When PdCuO2 (R-3m) is calculated with LAK, the near-Fermi-level density of states (DOS, window half-width ≈ 0.2 eV) is 0.788 states/eV per atom and the Fermi-surface average of v_F is 2.942 10⁵ m/s.
We ran PBEsol on tetragonal Ir₅Al₄Ge (P4/mmm, No. 123) (+2% uniaxial strain along [110]) and found that its near-Fermi-level density of states (DOS, window half-width ≈ 0.2 eV) is 0.367 states/eV per atom and its tension-positive uniaxial stress is 3.763 GPa.
When trigonal Ir₂CoAl₃ (P-3m1, No. 164) is calculated with rSCAN, the near-Fermi-level density of states (DOS, window half-width ≈ 0.2 eV) is 0.435 states/eV per atom.
We ran HSE06 on BaCaIr2Ge6 (Amm2) (at 3 GPa) and found that its near-Fermi-level density of states (DOS, window half-width ≈ 0.2 eV) is 0.304 states/eV per atom.
We ran PBEsol on monoclinic Zn₃Al (C2/m, No. 12) (-2% biaxial strain in the (010) plane) and found that its near-Fermi-level density of states (DOS, window half-width ≈ 0.2 eV) is 0.276 states/eV per atom and its Fermi-surface average of v_F is 13.48 10⁵ m/s.
When Hf2Ti2O (P4/mmm) (+2% uniaxial strain along [110]) is calculated with rev-vdW-DF2, the near-Fermi-level density of states (DOS, window half-width ≈ 0.2 eV) is 0.803 states/eV per atom, the energy relative to the unstrained structure is 3.814 meV/atom and the tension-positive uniaxial stress is 3.990 GPa.
We ran PBEsol on orthorhombic Ta₂NbTiN₄ (Pmm2, No. 25) (on the lattice of Ta2NbVN4) and found that its near-Fermi-level density of states (DOS, window half-width ≈ 0.2 eV) is 0.429 states/eV per atom.
We ran MS-B86bl on cubic AgTeF₆ (Fm-3m, No. 225) and found that its near-Fermi-level density of states (DOS, window half-width ≈ 0.2 eV) is 0.183 states/eV per atom.
When MgZr2Ta (Cmmm) is calculated with HSE12s (remark: doubtful: it relaxed to a cell whose proportions differ from the given one's by over 8%), the near-Fermi-level density of states (DOS, window half-width ≈ 0.2 eV) is 0.625 states/eV per atom and the Fermi-surface average of v_F is 3.625 10⁵ m/s.
We ran r²SCAN+rVV10 on trigonal InAuNiSn (P3m1, No. 156) (+1.5% biaxial strain in the (11-20) plane) and found that its near-Fermi-level density of states (DOS, window half-width ≈ 0.2 eV) is 0.500 states/eV per atom, its Fermi-surface average of v_F is 7.642 10⁵ m/s and its average of the two in-plane principal stresses (tension taken as positive) is 1.821 GPa.
When orthorhombic ordered W₀.₅Mo₁.₅Nb (Amm2, No. 38) is calculated with HSE06, the near-Fermi-level density of states (DOS, window half-width ≈ 0.2 eV) is 0.400 states/eV per atom.
We ran HSE06 on tetragonal YRuIrSi₂ (I-4m2, No. 119) and found that its near-Fermi-level density of states (DOS, window half-width ≈ 0.2 eV) is 0.260 states/eV per atom.
When rock-salt GaTe (Fm-3m) (-3% uniaxial strain along [111], other dimensions held) is calculated with PBEsol, the near-Fermi-level density of states (DOS, window half-width ≈ 0.2 eV) is 0.377 states/eV per atom, the Fermi-surface average of v_F is 11.95 10⁵ m/s, the energy relative to the unstrained structure is 5.388 meV/atom and the tension-positive uniaxial stress is -2.516 GPa.
When Ca2FeCo3Si2P2 (C2) (-1.2% biaxial strain in the (001) plane) is calculated with mTASK, the near-Fermi-level density of states (DOS, window half-width ≈ 0.2 eV) is 0.402 states/eV per atom.
When cubic Ca₃AlO (Pm-3m, No. 221) is calculated with r2SCAN, the near-Fermi-level density of states (DOS, window half-width ≈ 0.2 eV) is 0.658 states/eV per atom.
When NiGe (P4/nmm) is calculated with MS2, the near-Fermi-level density of states (DOS, window half-width ≈ 0.2 eV) is 0.298 states/eV per atom and the Fermi-surface average of v_F is 6.009 10⁵ m/s.
When orthorhombic Rh₄GaAlSn₂ (Pmmm, No. 47) is calculated with WC, the near-Fermi-level density of states (DOS, window half-width ≈ 0.2 eV) is 0.358 states/eV per atom.
When rhombohedral TeS₃ (R-3c, No. 167) is calculated with HSE06, the near-Fermi-level density of states (DOS, window half-width ≈ 0.2 eV) is 0.348 states/eV per atom.
We ran WC on tetragonal Mg₂Pt₄Pd₂B (I4/mmm, No. 139) and found that its near-Fermi-level density of states (DOS, window half-width ≈ 0.2 eV) is 0.516 states/eV per atom.
When rhombohedral PbGe₃ (R-3m, No. 166) is calculated with PBEsol, the near-Fermi-level density of states (DOS, window half-width ≈ 0.2 eV) is 0.147 states/eV per atom, the G_Hill is 25.87 GPa, the VRH Young's modulus is 66.36 GPa, the second-order elastic constant C11 is 88.67 GPa, the second-order elastic constant C12 is 33.78 GPa and the second-order elastic constant C13 is 29.36 GPa.
We ran BEEF-vdW on tetragonal ZrHfGe₂Sb₂ (P4mm, No. 99) (on the lattice of ZrNbGe2Sb2) and found that its near-Fermi-level density of states (DOS, window half-width ≈ 0.2 eV) is 0.343 states/eV per atom.
When tetragonal InSn (P4/mmm, No. 123) (+2% uniaxial strain along [100]) is calculated with optPBE-vdW, the near-Fermi-level density of states (DOS, window half-width ≈ 0.2 eV) is 0.560 states/eV per atom and the Fermi-surface average of v_F is 10.38 10⁵ m/s.
When rhombohedral NbBS (R-3m, No. 166) is calculated with LDA, the near-Fermi-level density of states (DOS, window half-width ≈ 0.2 eV) is 0.211 states/eV per atom.
We ran optB88-vdW on tetragonal Ca₄CuZn (P4/mmm, No. 123) and found that its near-Fermi-level density of states (DOS, window half-width ≈ 0.2 eV) is 0.964 states/eV per atom.
We ran HSE06 on trigonal CdSbP (P3m1, No. 156) and found that its near-Fermi-level density of states (DOS, window half-width ≈ 0.2 eV) is 0.328 states/eV per atom.
We ran HSE06 on trigonal Ga₂Al₂AsN₃ (P3m1, No. 156) and found that its near-Fermi-level density of states (DOS, window half-width ≈ 0.2 eV) is 0.092 states/eV per atom.
When tetragonal ordered Ca₂Sb₀.₅As₀.₅ (P4/mmm, No. 123) is calculated with HSE12, the near-Fermi-level density of states (DOS, window half-width ≈ 0.2 eV) is 0.331 states/eV per atom, the G_Hill is 24.21 GPa, the VRH Young's modulus is 60.25 GPa, the second-order elastic constant C11 is 69.90 GPa, the second-order elastic constant C12 is 34.51 GPa and the second-order elastic constant C13 is 13.53 GPa.
When trigonal Os₃As₂ (P-3m1, No. 164) (+3% shear strain between [0001] and [11-20]) is calculated with HISS, the near-Fermi-level density of states (DOS, window half-width ≈ 0.2 eV) is 0.389 states/eV per atom, the energy relative to the unstrained structure is 5.082 meV/atom and the shear component of the stress tensor is 4.029 GPa.
When orthorhombic W₂Nb (Cmcm, No. 63) (+1.2% biaxial strain in the (100) plane) is calculated with HISS+SOC, the near-Fermi-level density of states (DOS, window half-width ≈ 0.2 eV) is 0.354 states/eV per atom, the energy relative to the unstrained structure is 6.948 meV/atom and the average of the two in-plane principal stresses (tension taken as positive) is 5.523 GPa.
We ran HSE06 on rhombohedral Ga₄NP₂As (R3m, No. 160) (at 6 GPa) and found that its near-Fermi-level density of states (DOS, window half-width ≈ 0.2 eV) is 0.024 states/eV per atom.
When MgYIr2Ga2 (P-3m1) is calculated with BLYP, the near-Fermi-level density of states (DOS, window half-width ≈ 0.2 eV) is 0.380 states/eV per atom.
We ran AM05 on rhombohedral Pt₂NiCuAl₂ (R3m, No. 160) (+2.25% shear strain between [1-100] and [11-20]) and found that its near-Fermi-level density of states (DOS, window half-width ≈ 0.2 eV) is 0.538 states/eV per atom, its energy relative to the unstrained structure is 0.284 meV/atom and its shear component of the stress tensor is 0.206 GPa.